Task: estimate the r2SCAN+rVV10 result for HCOOH on an a-HfO2 surface with an OH density of 6.7 nm⁻² (coverage 0.84 × 10¹⁴ cm⁻², molecular state) (remark: one small patch, and a learned potential made the glass; at best metastable, as a reacted form is lower in r2SCAN+rVV10).
Answer: shortest bond from adsorbate O to surface Hf 2.35 Å, shortest hydrogen bond (O-H···O, from the adsorbate's H to the acceptor) 1.43 Å, largest change in O-H bond length on adsorption 0.092 Å, largest change in C-O bond length on adsorption -0.054 Å and largest change in C-H bond length on adsorption -0.001 Å

Q: What does B3LYP-D4/C-PCM give for the second intermediate in the aqueous cleavage of the Si-Si bond of SiF2-Si on an edge of a ten-atom cage cut from silicon and capped with H, as on a (100) face (a cluster model of silicon) by HF2⁻ (3 further explicit waters, etchant at 1 mol/L, associative path; at this point: with the bond broken and a new group on the center)?
A: The Si-Si distance (bond to the leaving group) is 3.754 Å.

Task: estimate the PBE0-D3(BJ)//ωB97X-D3(BJ) result for gaseous CoI(CO)2⁺ (quartet, cation of: dicarbonyliodocobalt) (remark: the doublet is spin-contaminated, so the true gap may differ much; a ground state's spin is unsure).
Answer: electronic energy of the doublet relative to the quartet 0.19 eV

Q: What does ωB97M-V//ωB97X-D3(BJ) give for the gas-phase ion-pair formation e⁻ + ZnMe(hfac) → Zn(hfac)⁻ + CH3⁺ + e⁻ (hfac: hexafluoroacetylacetonato) (remark: not checked against measurements)?
A: The thermochemical threshold energy at 0 K is 10.52 eV.